| Crystal | Case | Functional | Remark | Result |
|---|---|---|---|---|
| Mo((CH3)3CN) adsorbed on Si-terminated hexagonal MoSi2(10-11) | - | rev-vdW-DF2 | - | smallest bond length between Mo of the adsorbate and Si of the surface 2.36 angstrom; nearest-neighbour distance from adsorbate Mo to surface Mo 2.60 angstrom; smallest bond length between N of the adsorbate and Si of the surface 1.83 angstrom; longest C-C bond length in the adsorbate 1.54 angstrom; length of the Mo–N bond in the adsorbed state 2.28 angstrom; length of the C–N bond in the adsorbed state 1.50 angstrom |
| MoI4 on Si-terminated Mo5Si3(110) | - | rev-vdW-DF2 | some starts fell apart, so it may be short-lived | smallest bond length between Mo of the adsorbate and Si of the surface 2.45 angstrom; nearest-neighbour distance from adsorbate Mo to surface Mo 2.81 angstrom; smallest bond length between I of the adsorbate and Mo of the surface 2.83 angstrom; smallest bond length between I of the adsorbate and Si of the surface 2.98 angstrom; longest Mo–I bond in the adsorbed species 2.80 angstrom |
| Mo(cyclo[CCHCHCHCHCH])(C6H6) adsorbed on Si-terminated Mo3Si(110) | - | rev-vdW-DF2 | - | smallest bond length between Mo of the adsorbate and Si of the surface 2.61 angstrom; nearest-neighbour distance from adsorbate Mo to surface Mo 2.69 angstrom; smallest bond length between C of the adsorbate and Mo of the surface 2.34 angstrom; longest Mo–C bond in the adsorbed species 2.36 angstrom; longest C-C bond length in the adsorbate 1.43 angstrom |
| MoCl on the (321) surface of molybdenum precovered with 16.2 silicon atoms per nm² | lateral cell area: 1.11 nm² | rev-vdW-DF2 | - | smallest bond length between Mo of the adsorbate and Si of the surface 2.46 angstrom; nearest-neighbour distance from adsorbate Mo to surface Mo 3.31 angstrom; length of the Mo–Cl bond in the adsorbed state 2.32 angstrom |
| MoCl5/CoSi2(111), clean surface, Si-Co-Si trilayer termination | associative (non-dissociative) adsorption at 0.91 nm⁻² | rev-vdW-DF2 | at best metastable, as a reacted form is lower in r2SCAN+rVV10 | shortest Mo_ads–Si_surf bond distance 2.47 angstrom |